DFT results

Within r2SCAN, the lanthanum vanadate (100) surface (space group P4/nbm, tetragonal) (11.5 Å thick layer) is found to have an ionization energy of 7.2 eV.
Within PET-MAD-S 1.6 (machine-learned potential), neutral Vac_Y in CuRh3Y2 (space group R-3m, rhombohedral) (supercell size: 24 atoms, reference: pure elements) is found to have a formation enthalpy of 2.6 eV.